{"compound": "amorphous SiO2 with 4.1 OH per nm²", "system": "reaction (O)2Si(OEt)2* + H2O → (O)2Si(OH)(OEt)* + EtOH (co-reactant's ligand exchange; following O-H* + Si(OEt)4 → O-Si(OEt)3* + EtOH and then O-H* + O-Si(OEt)3* → (O)2Si(OEt)2* + EtOH; the grafted Si is bonded to two O of the surface), 1.45 nm² cell", "method": "RPBE//r2SCAN+rVV10", "remark": "r2SCAN+rVV10 missed its lab check on barriers; one patch of a glass that a learned potential made", "activation energy from the adsorbed state [eV]": 1.74, "energy of the transition state with respect to the infinitely separated reactants [eV]": 1.56, "E(TS) − E(adsorbed products) [eV]": 1.78}
{"compound": "polar o-HfO2 co-doped on the cation sublattice with La (6.25%) and Ta (6.25%)", "system": "(001) thin film, in-plane biaxial strain -2%, one Hf28La2Ta2O64 quasirandom supercell, homogeneous ferroelectric switching along the Pbcm path in which O²⁻ penetrates the cation planes", "method": "LDA", "remark": "the same calculation in r2SCAN+rVV10 missed its lab check; real films switch at far lower fields", "intrinsic coercive field from the maximum slope of the switching path, forward [MV/cm]": 19.2, "intrinsic coercive field from the maximum slope of the switching path, backward [MV/cm]": 17.8}
{"compound": "amorphous In-Ga-Zn oxide (In:Ga:Zn = 1:3:2)", "system": "Zn atom (bonded to 4 O; 2.69 Å from the defect) at an O vacancy holding two H (charge +2; as one H on metal and a hydroxyl; the missing O was bonded to 2 Ga and 2 Zn; nearest metals Zn at 1.5 Å, Ga at 1.9 Å, Zn at 2.2 Å, Ga at 2.3 Å and Ga at 3.3 Å)", "method": "r²SCAN", "remark": "not checked against measurements; a learned potential made the glass; without the cell's charged background, about 0.2 eV higher per unit of positive charge; with the core hole its sign may differ", "initial-state ΔBE(Zn 1s) vs. the Zn mean in the defect-free film [eV]": 0.30, "initial-state Zn 1s core-level shift (CLS) from the same atom's binding energy in the pristine structure [eV]": 0.04}
{"compound": "tantalum diffusion along the Σ9 (114)[1-10] symmetric tilt grain boundary in bcc Mo", "method": "RPBE", "remark": "the same calculation in r2SCAN missed its lab check", "vacancy-mediated migration barrier of substitutional Ta on Mo sites along [1-10], as an Ta–vacancy pair [eV]": 2.01, "vacancy-mediated migration barrier of substitutional Ta on Mo sites along [22-1], as an Ta–vacancy pair [eV]": 2.06, "energy barrier for Ta interstitial or interstitialcy migration along [22-1] [eV]": 2.09}